DFT results

formula & symmetry & method & result \\
\hline
monoclinic Na$_2$WCl$_6$ & #14 & r²SCAN+U+rVV10 & electron effective mass m$_e$* along the c direction 3.3 m_e; effective mass of electrons along the crystallographic b axis 8.4 m_e \\
tetragonal Pd$_2$AuZn$_4$ & #139 & DFT-r2SCAN & ρλ along the worst axis 18.7 ×10⁻¹⁶ Ω m² \\
orthorhombic IrPdSi & #62 & DFT-r2SCAN & E$_{form}$ -0.63 eV per atom \\
V2Rh6Ir & C2/m & DFT-r2SCAN & density of states at the Fermi level with spin-orbit coupling 0.98 per eV per atom; E$_{coh}$ (SOC) 5.56 eV per atom \\
tetragonal Y$_3$TiPt$_{12}$ & #123 & DFT-r2SCAN & lightness in the CIE L*a*b* color space 81; a* coordinate in CIELAB color space 1; yellowness (b*) -5; metric chroma C*$_{ab}$ 5 \\
orthorhombic ordered W$_{0.5}$Mo$_{0.5}$B & #38 & DFT-r2SCAN & density of states at the Fermi level with spin-orbit coupling 0.40 per eV per atom \\
NaCl-type GdTe & - & r²SCAN+rVV10 & unscreened Drude plasma energy 4.31 eV; first (lowest) plasmon energy 13.96 eV; plasmonic FOM (−Re ε/Im ε) at 633 nm 0.85; total solar absorptance of an opaque surface 47 %; visible transmittance T$_{vis}$ at a film thickness of 10 nm 73 %; avg. Im ε$_{inter}$ for λ from 800 to 2500 nm 17 \\
C13H17FO3S & P21 & r²SCAN + SOC & energy separation of the spin-split valence bands 0.00 meV; conduction-band spin splitting 0.00 meV \\
tetragonal Hf$_2$NbRu$_3$ & #123 & DFT-r2SCAN & lightness in the CIE L*a*b* color space 77; a* coordinate in CIELAB color space -1; yellowness (b*) 1; metric chroma C*$_{ab}$ 1 \\
monoclinic Mg$_3$In$_7$ & #12 & DFT-r2SCAN & bulk modulus B$_0$ 46 GPa \\
rhombohedral ordered Ta$_{0.75}$Nb$_{0.25}$S$_2$ & #166 & r²SCAN+rVV10 & R at λ = 450 nm 20 %; R at λ = 550 nm 42 %; R at λ = 633 nm 48 %; R at λ = 650 nm 48 % \\
orthorhombic CrGeON & #26 & DFT-HSE06 & theoretical smallest valence-to-conduction band separation at the same k-point 1.73 eV \\
trigonal Ag$_2$Sc$_2$HfS$_6$ & #162 & DFT-r2SCAN & magnitude of the S quadrupole coupling constant 5.35 MHz; S NQR frequency ν$_{NQR}$ (highest line) 2.75 MHz \\
Zr2N & I41/amd & DFT-r2SCAN & 4d orbital population per Zr atom (occupied states) 2.8; mean energy of the filled zirconium 4d states measured from the Fermi level -2.22 eV; 2p orbital population per N atom (occupied states) 4.1; mean energy of the filled nitrogen 2p states measured from the Fermi level -4.97 eV \\
Hf2AlSi3 & Amm2 & DFT-r2SCAN & Bader partial charge averaged over Hf sites 1.32 e; Bader partial charge averaged over Al sites 0.93 e; Bader partial charge averaged over Si sites -1.19 e \\
filled skutterudite BaRu$_4$Sb$_{12}$ & - & DFT-r2SCAN & 5p orbital population per Ba atom (occupied states) 6.0; mean energy of the filled barium 5p states measured from the Fermi level -13.50 eV; 4d orbital population per Ru atom (occupied states) 7.7; mean energy of the filled ruthenium 4d states measured from the Fermi level -1.70 eV; 5s orbital population per Sb atom (occupied states) 1.7; mean energy of the filled antimony 5s states measured from the Fermi level -8.98 eV \\